First-principles data

According to r2SCAN, hexagonal Ti₂Si₃ (P6₃/mmc) has a density of states within about 0.4 eV of the Fermi level of 0.489 states/eV per atom. According to r2SCAN+rVV10, Nb substituting for Pt in L12 MnPt3 (Pm-3m) (1 in 24) has a density of states within about 0.4 eV of the Fermi level of 0.574 states/eV per atom, a spin polarisation near the Fermi level of 10.64 % and a largest spin moment on one atom of 4.115 μB. According to v2-sregTM, a neutral V(Rh) center in trigonal Y₃Rh₂AuZn₃ (P31m) (27-atom supercell) has a density of states within about 0.4 eV of the Fermi level of 0.634 states/eV per atom. At the HSE06 level, a Cu(Co) center in cubic NbRuCo₄ (F4̄3m) (on 1 of 16 sublattice sites) (remark: doubtful: the cells may be in different spin or electronic states, so their differences needn't come from the stated change) shows a density of states within about 0.4 eV of the Fermi level of 0.377 states/eV per atom, a spin polarisation near the Fermi level of -49.16 %, a net spin moment of the cell of 33.7 μB and a largest spin moment on one atom of 2.246 μB. At the HSE12s level, cubic AuIn₂ (Fm3̄m) shows a density of states within about 0.4 eV of the Fermi level of 0.279 states/eV per atom. According to r2SCAN+D3(BJ)-ATM, an O(N) center in trigonal Zr₂TiMo₃N₆ (P312) (on 1 of 18 sublattice sites) (remark: doubtful: the cells may differ in a second way, such as a distortion that only some of them made, so their differences needn't come from the stated change) has a density of states within about 0.4 eV of the Fermi level of 0.313 states/eV per atom. According to r2SCAN, a neutral V(Na) center in cubic elemental sodium (Im3̄m) (32-atom supercell) (remark: doubtful) has a density of states within about 0.4 eV of the Fermi level of 0.526 states/eV per atom. At the LDA level, a Sn(In) center in hexagonal indium monobismuthide (P6̄m2) (on 1 of 18 sublattice sites) (remark: doubtful: the cells may differ in a second way, such as a distortion that only some of them made, so their differences needn't come from the stated change) shows a density of states within about 0.4 eV of the Fermi level of 0.507 states/eV per atom. According to GAM, P substituting for N in Sr2RhPtN (P4/mmm) (1 in 6) has a density of states within about 0.4 eV of the Fermi level of 0.425 states/eV per atom. At the PBEsol level, a neutral Ptᵢ center in trigonal CuPtF₆ (P3̄1c) (48-atom supercell) shows a density of states within about 0.4 eV of the Fermi level of 0.406 states/eV per atom, a spin polarisation near the Fermi level of -58.71 %, a net spin moment of the cell of 5.783 μB and a largest spin moment on one atom of 1.097 μB. At the v2-sregTM level, a neutral Ru(Ir) center in rhombohedral W₃Mo₃RuIr (R3) (32-atom supercell) shows a density of states within about 0.4 eV of the Fermi level of 1.004 states/eV per atom. According to WC, B2 rhodium aluminide has a density of states within about 0.4 eV of the Fermi level of 0.353 states/eV per atom. According to PBEsol, a neutral Al vacancy in BaAg2AlSe4 (I222) (32-atom cell) has a density of states within about 0.4 eV of the Fermi level of 0.312 states/eV per atom. At the LDA level, a neutral Sb vacancy (site 1 of 2) in Sn4Sb3Te (Cmmm) (32-atom cell) shows a density of states within about 0.4 eV of the Fermi level of 0.464 states/eV per atom. At the optB88-vdW level, a Pd(Cu) center (site 1 of 4) in orthorhombic PtAg₃Cu₄ (Pmm2) (25% Pd doping) shows a density of states within about 0.4 eV of the Fermi level of 0.362 states/eV per atom. According to r2SCAN, a Li(Ni) center in tetragonal Pd₅Ni₂ (I4/mmm) (on 1 of 10 sublattice sites) has a density of states within about 0.4 eV of the Fermi level of 1.192 states/eV per atom, a spin polarisation near the Fermi level of -42.59 %, a net spin moment of the cell of 14.84 μB and a largest spin moment on one atom of 0.874 μB.